Compound; System; Functional; Remark; Distance from the attacked B to the leaving O [Å]; Distance from the attacked B to the molecule's attacking H [Å]; Distance from the molecule's attacking H to the transferred H [Å]; Distance from the leaving O to the transferred H [Å]
BSG (Si30B8O72, B:Si = 4:15); reaction B-O + H2 → B-H + H-O of one molecule with one B-O bond, molecule still unreacted next to one typical bond of 1.36 Å, first shell of 3 O around the attacked B and 1 B + 1 Si around the departing O, whose bond angle is 125°; r²SCAN+rVV10; the glass is a bond-switching model; 1.36; 3.74; 0.75; 3.41